## Ag3Rh3Ni6Al4 intermetallic (Cm)
MACE-MPA-0 (machine-learned potential) results
mean atomic volume: 13.4 Å^3/atom

## Ti2W2Cu3 intermetallic (P3m1)
DFT-PBEsol results
mean atomic volume: 13.7 Å^3/atom